First-principles data

With r2SCAN+rVV10 with HSE06 band edges, we obtain for a Sn_In center in Ba4 In2 Se5 Te2 (P4/mbm, no. 127) a zero-phonon line for hole capture in charge state 0 of 1.43 eV, a lattice relaxation energy for hole capture by the 0 charge state of 0.46 eV, a mean phonon energy ħω for hole capture at q = 0 of 16 meV, a lower bound on the HR factor for hole capture at charge 0 of 28.2, a classical barrier height Eb for nonradiative h⁺ capture at q = 0 of 0.52 eV and a free-to-bound emission peak (radiative hole capture, initial q = 0) of 0.97 eV.
With hybrid DFT (HSE06), we obtain for a Co_Ga center in β-Ga2O3 (C2/m, no. 12) (4i position, fractional coordinates 0.34, 0, 0.19) (remark: further charges may be stable) a ZPL of the conduction-band-to-defect transition (initial charge state +1) of 3.37 eV, a relaxation energy E_rel (electron capture, initial charge +1) of 0.70 eV, a mean energy of the phonons coupled to electron capture by a center of charge +1 of 81 meV, a HR factor S, lower limit (e⁻ capture, charge state +1) of 8.7, a classical barrier for nonradiative electron capture in the +1 charge state of 2.54 eV and a PL band maximum ħω_max for radiative capture of a CBM electron in charge state +1 of 2.67 eV.
With r2SCAN with HSE06 band edges, we obtain for a F_S center in Cu1 Er1 S2 (Pnma, no. 62) (4c position, (x, y, z) = (0.3, 0.25, 0.26)) a zero-phonon line for hole capture in charge state -1 of 2.13 eV, a lattice relaxation energy for hole capture by the -1 charge state of 0.69 eV, a mean phonon energy ħω for hole capture at q = -1 of 24 meV, a lower bound on the HR factor for hole capture at charge -1 of 29.1, a classical barrier height Eb for nonradiative h⁺ capture at q = -1 of 0.74 eV and a free-to-bound emission peak (radiative hole capture, initial q = -1) of 1.43 eV.
Calculations on a Mg_Sc center in orthorhombic perovskite ScAlO3 with r2SCAN with HSE06 band edges (remark: further charges may be stable) yield a ZPL of the conduction-band-to-defect transition (initial charge state 0) of 5.58 eV, a relaxation energy E_rel (electron capture, initial charge 0) of 1.41 eV, a mean energy of the phonons coupled to electron capture by a center of charge 0 of 64 meV, a HR factor S, lower limit (e⁻ capture, charge state 0) of 22.0, a classical barrier for nonradiative electron capture in the 0 charge state of 3.09 eV and a PL band maximum ħω_max for radiative capture of a CBM electron in charge state 0 of 4.17 eV.
Calculations on W on Ta's site in corundum-type Mg4Ta2O9 (P-3c1) with hybrid DFT (HSE06) (remark: further charges may be stable) yield a zero-phonon line for hole capture in charge state 0 of 4.10 eV, a lattice relaxation energy for hole capture by the 0 charge state of 1.23 eV, a mean phonon energy ħω for hole capture at q = 0 of 84 meV, a lower bound on the HR factor for hole capture at charge 0 of 14.6, a classical barrier height Eb for nonradiative h⁺ capture at q = 0 of 1.68 eV and a free-to-bound emission peak (radiative hole capture, initial q = 0) of 2.87 eV.
With r2SCAN+rVV10 with HSE06 band edges, we obtain for a Te_Al center in Al1 Ga1 Te3 (Cc, no. 9) (remark: further charges may be stable) a ZPL of the conduction-band-to-defect transition (initial charge state 0) of 0.76 eV, a relaxation energy E_rel (electron capture, initial charge 0) of 0.26 eV, a mean energy of the phonons coupled to electron capture by a center of charge 0 of 19 meV, a HR factor S, lower limit (e⁻ capture, charge state 0) of 13.9, a classical barrier for nonradiative electron capture in the 0 charge state of 0.24 eV and a PL band maximum ħω_max for radiative capture of a CBM electron in charge state 0 of 0.50 eV.
Calculations on Be on B's site in Ba2(BO3)Br (P-3m1) with r2SCAN with HSE06 band edges (remark: further charges may be stable) yield a ZPL of the conduction-band-to-defect transition (initial charge state 0) of 3.53 eV, a relaxation energy E_rel (electron capture, initial charge 0) of 1.20 eV, a mean energy of the phonons coupled to electron capture by a center of charge 0 of 63 meV, a HR factor S, lower limit (e⁻ capture, charge state 0) of 19.1, a classical barrier for nonradiative electron capture in the 0 charge state of 1.14 eV and a PL band maximum ħω_max for radiative capture of a CBM electron in charge state 0 of 2.33 eV.
With r2SCAN with HSE06 band edges, we obtain for a Zn_i center in C2 Ca1 O6 Zn1 (R-3, no. 148) (remark: further charges may be stable) a zero-phonon line for hole capture in charge state +1 of 3.21 eV, a lattice relaxation energy for hole capture by the +1 charge state of 1.84 eV, a mean phonon energy ħω for hole capture at q = +1 of 59 meV, a lower bound on the HR factor for hole capture at charge +1 of 31.2, a classical barrier height Eb for nonradiative h⁺ capture at q = +1 of 0.25 eV and a free-to-bound emission peak (radiative hole capture, initial q = +1) of 1.37 eV.